Simulation summary

With DD-RSH-CAM, we obtain for a vanadium-on-lanthanum substitution in hexagonal La₂O₃ (remark: less sure for a partly filled d or f shell; r2SCAN misplaces the host's 4f levels; a charge may not be stable; the host's gap may be too wide; this method missed its lab check) a trap depth Ec − Et (4-/3-) of 0.23 eV.
Calculations on an O vacancy holding one H in amorphous In-Si oxide (In:Si = 5:1) (mean over 5 sites with 4 In around the site) with HSE06 hybrid DFT (remark: a learned potential made the glass; not checked against measurements; the RPA puts such levels lower in energy; some of its traps are shallow in r2SCAN, and may ionise in a larger cell; leaves out sites that trap nothing; at some sites another trap is over 1 eV lower) yield a trap depth Ec − Et (-/+) of -0.89 eV and an Ec − E(+1/-1), both charge states taken after any downhill hop of -1.14 eV.